Q: What does DFT (PBEsol) give for Nb3Sb [Pm-3n]?
A: The electronic density of states near the Fermi level (within about 0.2 eV) is 0.577 states/eV per atom.

Task: estimate the DFT (r2SCAN) result for Na3ClI2 [Imm2].
Answer: enthalpy of formation -1.67 eV/atom

Q: What does vdW-DF-C09 give for Cu2CdSnSe4 (copper cadmium tin selenide) [Amm2] (remark: doubtful: it includes the strain energy of another functional's geometry)?
A: The energy relative to the ordered I-42m structure is 40.32 meV per atom.

Q: What does rigid-ion Morse (force field) give for CaBa4O5 [I4/m]?
A: The wavenumber of the lowest-lying optical phonon at the Brillouin zone centre (negative if imaginary) is -83.32 1/cm.